According to PBEsol on rescaled r2SCAN geometries, cleavage through a sheet of interstitial He in the (111) plane of Al in Fm-3m (3.63 He per nm² or 1 per 4 primitive cells of the plane, neutral cell, cut between atomic planes 2.30 Å apart) (remark: not checked against measurements; the guests by themselves already part the crystal) has a change in rigid work of separation per He atom relative to the pure crystal of -2.20 eV, a peak cohesive stress in unrelaxed cleavage, approximated by the stress at r2SCAN's peak-stress opening of 4.17 GPa and a relative change in maximum cleavage stress with respect to the pristine crystal, estimated at the separation where the r²SCAN traction peaks of -65.6 %.